DFT results

## α-cristobalite SiO2(101) surface with a single-silanol density of 4.9 nm⁻², reaction O-GaEt2* + H2O + H2O → O-GaEt(OH)* + C2H6 + H2O (co-reactant's ligand exchange; following O-H* + GaEt3 → O-GaEt2* + C2H6; the grafted Ga is bonded to one O and one OH of the surface), cell cross-section 1.63 nm² parallel to the surface
HSE06-D3(BJ)//r2SCAN+rVV10 results
remark: r2SCAN+rVV10 missed its lab check on barriers
Ea (relative to the adsorbed state): 1.17 eV
ETS − E(separated reactants): -0.34 eV
reverse activation barrier measured from the adsorbed final state: 0.76 eV